First-principles data

Compound	Symmetry	System	Theory	Remark	Result	lab value
Sr2Ag2PAs	P-6m2	at 2 GPa	TM	-	volume 23 Å³/atom	-
SnPbGe₂Te₆	P312	-	HSE06	doubtful: it includes the strain energy of another functional's geometry	energy of mixing from SnGeTe3 and PbGeTe3 in the P-31m structure -32.68 meV/atom	-
Na₃TeF	Pm3̄m	-	MACE-MPA-0 (machine-learned potential)	without LO-TO splitting	highest zone-center phonon 222 cm-1	-
ordered Mg₀.₅Zn₀.₅SnAs₂	I4̄	-	WC	-	volume 26 Å³/atom	-
Ta₂CoNi₃	R3̄m	-	r²SCAN-L	-	formation energy -0.2 eV/atom	-
CsNO3	R3m	-	PBEsol	-	density 3.156 g/cm³; mean distance to the nearest neighbour 1.629 Å; lattice constant a 5.827 Å; mean distance from the Cs site to its 9 nearest neighbours 3.155 Å	CsNO3 (P31): density = 3.6524 g/cm³ (273 K)
NiSi2	Fm-3m	+1% uniaxial strain along [110]	vdW-DF2	-	lowest optical phonon at the zone centre (negative if imaginary) 255.0 cm⁻¹	-
YWO₄	Cmmm	on the lattice of ScWO4	LDA	-	density of states within about 0.2 eV of the Fermi level 0.299 states/eV per atom	-
Cu₂IrZn	P4/mmm	-	SevenNet-0 (machine-learned potential)	without LO-TO splitting	highest zone-center phonon 227 cm-1	-
SrNi3	R-3m	-	HSE06	-	mean Fermi velocity 4.760 10⁵ m/s	-
AgSbF6	R-3	-	HISS	-	theoretical smallest direct gap 5.140 eV	-
WPd₂In	P4/mmm	-	PET-MAD-S 1.6 (machine-learned potential)	-	lowest optical phonon at the zone centre (negative if imaginary) 89.89 cm⁻¹	-
ordered Ti₃Mo₀.₅W₀.₅Ge₂	C2/m	-	r²SCAN	-	formation energy -0.5 eV/atom	-
Sr₄Ag₃AuP₂Sb₂	Imm2	-	PET-OMAD-S (machine-learned potential)	-	transverse speed of sound in a polycrystal 2.248 km/s; elastic Debye temperature 253.8 K	-
SrCa2Zn3	P4/mmm	-	r²SCAN	-	lattice constant a 3.749 Å; lattice constant c 11.10 Å; density 3.871 g/cm³; mean distance to the nearest neighbour 3.192 Å	-
Sc₂CuAgSn₂S₆	Cm	-1% uniaxial strain along [100]	r²SCAN	-	longest distance from Cu to its first shell of neighbours 2.369 Å; mean transverse strain 0.176 %	-